Computed values

With MACE-MPA-0 (machine-learned potential), we obtain for tetragonal YSc2InN (space group P4/mmm, no. 123) a G_H of 67.74 GPa, a VRH Young's modulus of 161.7 GPa, a C11 of 155.6 GPa, a C12 of 70.36 GPa, a C13 of 41.91 GPa and a C33 of 171.8 GPa.